DFT results

Al4C2SeS in #82, substitutional Bi on the Se site; r2SCAN, against HSE06's band edges; donor ionization energy ΔE_D from the conduction band edge: 1.23 eV; acceptor energy level E_A measured from the top of the valence band: 1.59 eV; depth of the deepest CTL from the closest band edge: 1.06 eV; defect luminescence band maximum: 1.27 eV; classical capture barrier height in the configuration coordinate diagram: 1.24 eV
hexagonal dysprosium oxide, F in an interstitial position; r2SCAN, against HSE06's band edges (remark: 4f levels left out); donor ionization energy ΔE_D from the conduction band edge: 4.44 eV; acceptor energy level E_A measured from the top of the valence band: 1.31 eV; depth of the deepest CTL from the closest band edge: 1.31 eV
Hf3O3N2 in #63, substitutional vanadium on the Hf site; r2SCAN, against HSE06's band edges; donor ionization energy ΔE_D from the conduction band edge: 2.85 eV; acceptor energy level E_A measured from the top of the valence band: 2.42 eV
monoclinic barium orthotitanate, F in an interstitial position; r2SCAN, against HSE06's band edges; donor ionization energy ΔE_D from the conduction band edge: 4.08 eV; depth of the deepest CTL from the closest band edge: 1.65 eV; acceptor energy level E_A measured from the top of the valence band: 1.65 eV